Calculated properties

Co3Ni (R-3m) by PBEsol+DMFT → largest lasting moment of a d shell in the paramagnet 0.823 μB, largest instantaneous moment of a d shell 1.633 μB, mass enhancement of the quasiparticles 2.218
(101)-oriented Co4Pt5Ni4 surface (I4/m, no. 87), 10.2 Å thick by r2SCAN → magnetic moment 1.06 μB/atom